## VZrGe4 [F222]
SevenNet-0 (machine-learned potential) results
atomic volume: 16.6 Å^3/atom

## Sn2KSbF2 [P-6m2], at 2 gigapascals
LDA results
electronic density of states near the Fermi level (within about 0.2 eV): 0.123 states/eV per atom

## Al2Cu3Ag3 [Pm]
PET-OMAD-S (machine-learned potential) results
lowest zone-centre optic mode frequency (negative when imaginary): 67.56 cm⁻¹

## ordered Cd0.8Hg0.2Te [Imm2], +0.5% strain applied along the [100] axis
PBEsol results
hole effective mass (harmonic mean over directions): 0.079 m_0
energy relative to the unstrained structure: 0.083 meV/atom
tension-positive uniaxial stress: 0.199 GPa

## InGaAsSb [Pmm2], -1% strain applied along the [010] axis
PBE results
cell parameter a: 4.362 Å
length of lattice vector b: 4.355 Å
lattice parameter c: 6.256 Å
volumetric mass density: 5.328 g/cm³
⟨dNN⟩: 2.622 Å
shortest Ga–neighbor distance in the first coordination shell: 2.568 Å

## HfZrPb2O6 [P4mm]
revPBE results
calculated energy gap: 2.27 eV

## CuCoSi4 [R-3m], (0001) in-plane biaxial strain of +3%
PET-MAD-S 1.6 (machine-learned potential) results
atomic volume: 13.9 Å^3/atom

## Mo4NbEr [F-43m]
PBEsol results
atomic volume: 17.7 Å^3/atom

## Ga4P [P-43m]
PBEsol results
electronic density of states near the Fermi level (within about 0.2 eV): 0.367 states/eV per atom

## GeSnS2Se2 [P3m1]
r²SCAN+D3(BJ) results
atomic volume: 23.0 Å^3/atom

## MoWTa [Fmm2], (001) in-plane biaxial strain of -0.8%
PET-OMat-S (machine-learned potential) results
energy relative to the unstrained structure: 2.363 meV/atom
mean in-plane stress σ∥ (positive = tensile): -2.892 GPa

## kesterite copper zinc tin sulfide, (001) in-plane biaxial strain of +0.8%
PET-OMat-S (machine-learned potential) results
energy relative to the unstrained structure: 0.618 meV/atom
mean in-plane stress σ∥ (positive = tensile): 0.604 GPa